Calculations on MoRhP (P-62m, #189) with DFT-r2SCAN yield a reflectance (450 nm) of 49 %, a reflectance (550 nm) of 47 %, a reflectance (633 nm) of 58 % and a reflectance (650 nm) of 60 %.
Calculations on NiInPuO6 (P-31c) with r2SCAN+U yield a calculated band gap of 1.5 eV.